First-principles data

formula; symmetry; system; functional; remark; result
Ta₃TiVC₅; R3m, #160; neutral vanadium on the Ti site, 40-atom simulation cell; DFT (PBEsol); -; average DOS within approximately ±0.4 eV of the Fermi level 0.353 states/eV per atom
ScRhNiSi₃; C2/m, #12; -; SCAN+rVV10; -; average DOS within approximately ±0.4 eV of the Fermi level 0.351 states/eV per atom
Hf₄ZnN₃; P6₃/mmc, #194; -; DFT (PBEsol); -; average DOS within approximately ±0.4 eV of the Fermi level 0.351 states/eV per atom
Sc₄BiAsSe₂; P2/m, #10; -; r2SCAN meta-GGA; -; average DOS within approximately ±0.4 eV of the Fermi level 0.446 states/eV per atom
PdNi₂Si₄; R3̄m, #166; Ga dopant on a Si site (GaSi) (9-fold site), sublattice concentration 1/16; HSE12; -; average DOS within approximately ±0.4 eV of the Fermi level 0.205 states/eV per atom
ScRhCoIn; F4̄3m, #216; Ag dopant on an In site (AgIn), sublattice concentration 1/8; r2SCAN+SOC; -; average DOS within approximately ±0.4 eV of the Fermi level 0.416 states/eV per atom
HfZrMoGe₂; Cmmm, #65; -; optB86b-vdW; -; average DOS within approximately ±0.4 eV of the Fermi level 0.369 states/eV per atom
Nb₂MoN₃; P6̄m2, #187; neutral Mo on the Nb site (MoNb) (site 2 of 3), 48-atom simulation cell; r2SCAN meta-GGA; -; average DOS within approximately ±0.4 eV of the Fermi level 0.436 states/eV per atom
Fe₂CrMn; Immm, #71; -; GAM; doubtful; "average DOS within approximately ±0.4 eV of the Fermi level 1.026 states/eV per atom; spin polarization ratio near the Fermi energy 13.83 %; largest atomic spin magnetic moment 2.674 μ_B"
Sn₂Mo₂S₇Te; Cm, #8; W dopant on a Mo site (WMo), sublattice concentration 1/6; r2SCAN meta-GGA; -; average DOS within approximately ±0.4 eV of the Fermi level 0.368 states/eV per atom
Ca3WN3; P63/m; O substituting for N, 1 in 12; r2SCAN+rVV10; -; average DOS within approximately ±0.4 eV of the Fermi level 0.468 states/eV per atom
Ag₂PdSn; P6̄m2, #187; Cd dopant on a Pd site (CdPd), sublattice concentration 1/9; HSE06 hybrid DFT; doubtful; average DOS within approximately ±0.4 eV of the Fermi level 0.353 states/eV per atom
Ti₃CrTe₈; R3̄m, #166; neutral Te monovacancy (VTe) (next to 1 Cr and 2 Ti), 24-atom simulation cell; r2SCAN+rVV10; -; "average DOS within approximately ±0.4 eV of the Fermi level 0.373 states/eV per atom; spin polarization ratio near the Fermi energy 28.00 %; total spin magnetic moment of the cell 6.735 μ_B; largest atomic spin magnetic moment 3.483 μ_B"
TaNb₄Cu₄Si₄; I4/m, #87; Zn dopant on a Cu site (ZnCu), sublattice concentration 1/8; DFT (PBEsol); -; average DOS within approximately ±0.4 eV of the Fermi level 0.321 states/eV per atom
V6SnGe; Pm-3; -; HSE06 hybrid DFT; -; average DOS within approximately ±0.4 eV of the Fermi level 0.892 states/eV per atom
Mo₄Pt₃Ag; Cmm2, #35; neutral Mo on the Ag site (MoAg), 32-atom simulation cell; HSE06 hybrid DFT; -; average DOS within approximately ±0.4 eV of the Fermi level 0.440 states/eV per atom
Ti₄SnBiN₂; P6̄m2, #187; -; DFT (PBEsol); -; average DOS within approximately ±0.4 eV of the Fermi level 0.591 states/eV per atom
ZrTiPd6; P63/mmc; -; r2SCAN meta-GGA; -; "average DOS within approximately ±0.4 eV of the Fermi level 0.328 states/eV per atom; ΔH_mix relative to TiPd₃ (P63/mmc) and ZrPd₃ (P63/mmc) 10.05 meV/atom"
D022 TaPd3; I4/mmm; Be substituting for Pd (site 2 of 2), 1 in 27; r2SCAN meta-GGA; -; average DOS within approximately ±0.4 eV of the Fermi level 0.391 states/eV per atom
BaMnRhAs₂; I4̄m2, #119; -; DFT (PBEsol); -; "average DOS within approximately ±0.4 eV of the Fermi level 0.760 states/eV per atom; spin polarization ratio near the Fermi energy -7.31 %; largest atomic spin magnetic moment 2.472 μ_B"
CuAgSn₂Zn₂Mn₂Se₈; C2, #5; -; OFR2; -; "average DOS within approximately ±0.4 eV of the Fermi level 0.209 states/eV per atom; spin polarization ratio near the Fermi energy -6.89 %; largest atomic spin magnetic moment 4.098 μ_B"
NpPd2Si2; I4/mmm; Zn substituting for Si, 1 in 10; r2SCAN meta-GGA; not the ground state; "average DOS within approximately ±0.4 eV of the Fermi level 0.790 states/eV per atom; spin polarization ratio near the Fermi energy 26.20 %; total spin magnetic moment of the cell 20.24 μ_B; largest atomic spin magnetic moment 3.752 μ_B"
ZrTiPd₁₄; P4/mmm, #123; neutral Ti on the Pd site (TiPd) (site 3 of 5), 32-atom simulation cell; DFT (PBEsol); -; average DOS within approximately ±0.4 eV of the Fermi level 0.832 states/eV per atom
Ti2Ag; I4/mmm; Na substituting for Ag, 11.1% Na; OFR2; -; average DOS within approximately ±0.4 eV of the Fermi level 0.843 states/eV per atom